Simulation summary

With MACE-MPA-0 (machine-learned potential), we obtain for a sheet of FeCoO4 (+1% biaxial strain in its plane) an elastic strain energy of 1.700 meV per atom and a mean in-plane 2D stress (positive = tensile) of 1.095 N/m.
With PET-OMat-S+D3(BJ) (machine-learned potential), we obtain for GeS$_2$ (Ibam) (under biaxial strain of -1.2% in the (001) plane) (remark: doubtful: it relaxed to a cell whose proportions differ from the given one's by over 8%) an elastic strain energy of 1.029 meV per atom and a mean biaxial stress (tension positive) of -0.580 GPa.
With PET-OMat-S (machine-learned potential), we obtain for Sc$_3$V$_3$Tl$_2$C$_2$ (P$\bar{4}$m2) (under biaxial strain of -1% in the (110) plane) an elastic strain energy of 2.380 meV per atom and a mean biaxial stress (tension positive) of -2.404 GPa.
Calculations on ordered Ta$_{0.5}$Nb$_{0.5}$MoAl$_6$ (Pmmm) ((001) plane strained biaxially by +3%, remaining dimensions unchanged) with PET-OMat-S (machine-learned potential) yield an elastic strain energy of 25.10 meV per atom and a mean biaxial stress (tension positive) of 8.079 GPa.
With DFT (PBEsol), we obtain for GeFe2O4 (Fd-3m) (+2.4% biaxial strain in the (110) plane, other dimensions held) (remark: doubtful) an elastic strain energy of 14.29 meV per atom.
Calculations on Sn$_3$CGe$_2$ (I$\bar{4}$m2) (under biaxial strain of +2.25% in the (001) plane) with MACE-MPA-0 (machine-learned potential) yield an elastic strain energy of 6.378 meV per atom and a mean biaxial stress (tension positive) of 1.827 GPa.
Calculations on Al₄GaInAs₆ (C222) (under biaxial strain of +1.2% in the (001) plane) with PET-MAD-S 1.6+D3(BJ) (machine-learned potential) yield an elastic strain energy of 1.997 meV per atom and a mean biaxial stress (tension positive) of 1.134 GPa.
Calculations on cubic perovskite SrSnO$_3$ (uniaxially strained by +1% along [111]) with PET-OMat-S+D3(BJ) (machine-learned potential) yield an elastic strain energy of 0.853 meV per atom and a uniaxial stress σ (positive in tension) of 2.017 GPa.
With DFT (PBE), we obtain for BiSbO$_4$ (Cmmm) (uniaxially strained by +0.8% along [010]) an elastic strain energy of 0.489 meV per atom and a uniaxial stress σ (positive in tension) of 1.605 GPa.
With optB88-vdW, we obtain for ordered GaTe$_{0.25}$Se$_{0.25}$S$_{0.5}$ (P3m1) (+2% strain along [1$\bar{1}$00], no Poisson relaxation) an elastic strain energy of 2.458 meV per atom and a uniaxial stress σ (positive in tension) of 1.611 GPa.
With DFT (PBEsol), we obtain for ordered Sn$_{0.5}$Si$_{1.5}$Ge$_3$Pb (P31m) (under biaxial strain of -2.4% in the (0001) plane) (remark: doubtful) an elastic strain energy of 13.21 meV per atom.
With DFT (r2SCAN), we obtain for ordered In$_{0.6}$Ga$_{0.4}$As (R3m) (under biaxial strain of +0.8% in the (11$\bar{2}$0) plane) an elastic strain energy of 1.223 meV per atom and a mean biaxial stress (tension positive) of 0.967 GPa.